intermetallic GdPd3 (space group No. 221) was studied in DFT (PBE), where its local spin moment on Gd equals 6.94 μB.